crystal; case; theory; remark; core-level I 3d5/2 binding-energy shift (relative to I bonded to Ti in gaseous titanium tetraiodide) [eV]; final-state (screening) part of the I 3d5/2 shift (relative to I bonded to Ti in gaseous titanium tetraiodide) [eV]
adsorbate-free Si(100) with buckled Si-Si dimers in a p(2×2) arrangement; "I atom (bonded to Ti, and to Si of the surface; one of 3 alike) of intact adsorbed TiI4, coverage 0.85 per nm²"; r2SCAN ΔSCF on r2SCAN+rVV10 geometries; "not checked against measurements; at best metastable, as a reacted form is lower; less sure, as electrons probably drifted into a level that the hole pulls down"; -1.00; -1.70